Simulation summary

| crystal | space group | method | remark | result |
|---|---|---|---|---|
| GaAs/In$_{0.25}$Al$_{0.375}$Ga$_{0.375}$As$_{0.4375}$P$_{0.5625}$ interface, coherently strained to (001)-oriented GaAs | - | HSE06+SOC | - | conduction-band edge of In$_{0.25}$Al$_{0.375}$Ga$_{0.375}$As$_{0.4375}$P$_{0.5625}$ above that of GaAs 0.301 eV; valence-band edge of GaAs above that of In$_{0.25}$Al$_{0.375}$Ga$_{0.375}$As$_{0.4375}$P$_{0.5625}$ 0.441 eV; theoretical band gap of GaAs 1.30 eV; theoretical band gap of In$_{0.25}$Al$_{0.375}$Ga$_{0.375}$As$_{0.4375}$P$_{0.5625}$ 2.05 eV |
| Fm-3m Pt(110) on P-3m1 La2O3(01-11) | - | r2SCAN+rVV10 | - | shortest interatomic distance across the interface 2.05 Å; interface dipole 1.95 eV |
| Pnma BiCuS2(001) on R-3m CuAlO2(01-12) | - | r2SCAN+rVV10 with HSE06 band edges | - | valence-band edge of BiCuS$_2$ above that of CuAlO$_2$ 0.423 eV; conduction-band edge of BiCuS$_2$ above that of CuAlO$_2$ -1.87 eV |
| TbN(100)/AlInN$_2$(100) [wurtzite (11-20)] heterojunction | - | r2SCAN+rVV10 with HSE06 band edges | 4f levels left out | valence-band edge of TbN above that of AlInN$_2$ 0.974 eV; conduction-band edge of TbN above that of AlInN$_2$ -0.812 eV |
| MoS$_2$/PtSTe van der Waals heterostructure | - | r2SCAN+rVV10 with HSE06 band edges | this method failed a lab check: barrier for holes | valence-band edge of PtSTe above that of MoS$_2$ 1.14 eV |
| Na(100) on top of Co$_2$MnGa(110), coincidence cell 3 | - | r2SCAN+rVV10 | - | work of separation 1.25 J m⁻²; shortest interatomic distance across the interface 2.84 Å; work function of Na minus that of Co$_2$MnGa -2.13 eV |
| TiC(100) on top of CaTi$_2$O$_4$(001) | - | r2SCAN+rVV10 | - | work of separation 2.03 J m⁻²; shortest interatomic distance across the interface 2.06 Å; work function of TiC minus that of CaTi$_2$O$_4$ 1.69 eV |
| Al(100) on top of Bi$_2$GeO$_5$(110) | - | r2SCAN+rVV10 with HSE06 band edges | this method failed a lab check: a barrier's change between two metals on one substrate | electron injection barrier 0.107 eV; hole injection barrier 3.43 eV |
| In$_x$Al$_{1-x}$As (x = 0.375)/InAs$_{1-x}$P$_x$ (x = 0.6875) interface, coherently strained to (001)-oriented InP | - | HSE06+SOC | - | conduction-band edge of InAs$_{0.3125}$P$_{0.6875}$ above that of In$_{0.375}$Al$_{0.625}$As -0.553 eV; valence-band edge of In$_{0.375}$Al$_{0.625}$As above that of InAs$_{0.3125}$P$_{0.6875}$ -0.0382 eV; theoretical band gap of In$_{0.375}$Al$_{0.625}$As 1.61 eV; theoretical band gap of InAs$_{0.3125}$P$_{0.6875}$ 1.02 eV |
| trigonal ZrHf$_2$C$_3$ | P$\bar{3}$m1 | r2SCAN | - | shear modulus of elasticity 187 GPa; elastic modulus (E) 445 GPa |
| LaPd$_3$(100) on top of La$_2$O$_2$Se(01$\bar{1}$1) | - | r2SCAN+rVV10 | this method failed a lab check: work of separation | work of separation 1.35 J m⁻² |
| Ir(111)/β-YF3-structured YF$_3$(010) interface | - | r2SCAN+rVV10 | - | interlayer distance at the interface 2.78 Å |
| La$_3$Co/ZrO$_2$ stack | - | r2SCAN | a learned potential made the glass; this method failed a lab check: effective work function on HfO₂ | effective workfunction Φ$_{eff}$ 3.52 eV |
| Al(110) on top of AlAs(110) | - | r2SCAN+rVV10 | - | shortest interatomic distance across the interface 2.49 Å; interface dipole -0.400 eV |
| VP(10$\bar{1}$0) on top of Ag$_2$F(01$\bar{1}$1) | - | r2SCAN+rVV10 | - | work of separation 1.71 J m⁻²; shortest interatomic distance across the interface 2.04 Å; work function of VP minus that of Ag$_2$F 0.241 eV |
| hexagonal CdSe(10$\bar{1}$0)/La$_2$Si$_2$O$_7$(100) heterojunction | - | r2SCAN+rVV10 with HSE06 band edges | - | valence-band edge of CdSe above that of La$_2$Si$_2$O$_7$ 2.27 eV; conduction-band edge of CdSe above that of La$_2$Si$_2$O$_7$ -3.22 eV |